r2SCAN meta-GGA predicts that Ti at the Mo position in NiRuMoW (Pmm2) (substitution level 1/8) has a ΔE_sub of -0.85 eV. HSE06 hybrid DFT predicts that Sc at the Zr position (3-fold site) in Zr3C2Sn (P63/mmc) (substitution level 1/18) has a DOS near EF (about ±0.4 eV) of 0.208 states/eV per atom. HSE06 hybrid DFT predicts that La at the Ba position in Ga3CuBa2Ge4 (P-4m2) (x_La = 10%) (remark: doubtful) has a DOS near EF (about ±0.4 eV) of 0.222 states/eV per atom. HSE06 hybrid DFT gives Cd at the Mg position (12-fold site) in Mg2Ge (P4/nmm) (substitution level 1/16) a DOS near EF (about ±0.4 eV) of 0.198 states/eV per atom. GGA-PBEsol predicts that a neutral missing Se atom (site 1 of 2) in CdMgSe2 (Pmc21) (32-atom supercell) has an avg. 1NN radial relaxation around the defect (+ outward, − inward) of -0.267 angstrom and a max. displacement of host atoms of 0.718 angstrom. HISS gives the (100) facet of AuZr2Ge2 (P4/mbm) (6.8-Å-thick slab) a work function of 3.44 eV. PBEsol+DMFT predicts that the (001) surface of Pd4Te (P-421c) (14.4 Å film) has a largest local d moment surviving at long times in the paramagnet of 0.053 Bohr magnetons, a largest instantaneous d-shell magnetic moment of 0.666 Bohr magnetons and a quasiparticle mass renormalization of 1.074. r2SCAN+rVV10 gives WMoNb2V4Te16 (Amm2) (remark: doubtful: the cells may be in different spin or electronic states, so their differences needn't come from the stated change) a net spin moment of 0.16 μB per atom. r2SCAN meta-GGA predicts that Ta2NbFe9 (R-3m) has an a-axis lattice constant of 4.806 angstrom and a c-axis length of 23.64 angstrom. GGA-PBEsol gives Hf at the Nb position in cation-ordered rock-salt NbLi3O4 (substitution level 1/4) a ΔE_sub of 1.18 eV. MACE-MPA-0 (machine-learned potential) gives BaGeAs (P-6m2) a ΔEf of -0.65 eV/atom. PET-MAD-S 1.6 (machine-learned potential) gives LiKCsSb (P21/m) an average volume per atom of 38.8 A^3/atom.